Crystal & Space group & Case & Functional & Remark & Gallium-69 hyperfine parameter along the principal axis of weakest coupling [MHz] & ⁶⁹Ga A-tensor eigenvalue of intermediate magnitude [MHz] & Principal value of A(⁶⁹Ga) with the greatest magnitude [MHz] \\
\hline
beta-Ga$_2$O$_3$ & - & Sn$_\text{Ga}$-Li$_\text{Ga}$ complex, charge +1, spin 1, on the Ga site with 4 O at a mean 1.84 Å and the Ga site with 6 O at a mean 2.00 Å, about Cs symmetry, nucleus: Ga with 4 O at 1.82 to 1.86 Å, 3.31 Å from the atom with the most spin, mean of 2 alike & HSE06 & the isotropic part lacks core polarization & -6.52 & -7.30 & -7.37 \\
wurtzite GaN & - & Mg$_\text{Ga}$-F$_\text{N}$ complex, charge 0, spin 1/2, about C1 symmetry, nucleus: Ga with 4 N at 1.94 to 1.95 Å, 3.14 Å from the atom with the most spin & HSE06 & this charge is never the stable one; the isotropic part lacks core polarization & 68.1 & 68.6 & 78.3 \\
zinc-blende GaAs & F-43m & Sn on As's site, charge 0, spin 1/2, about C1 symmetry, nucleus: Ga with 3 As at 2.43 to 2.45 Å and 1 Sn at 2.65 Å, 2.65 Å from the atom with the most spin & HSE06 & probably depends on the cell's size; sensitive to the k-mesh; the isotropic part lacks core polarization & 10.6 & 12.0 & 148 \\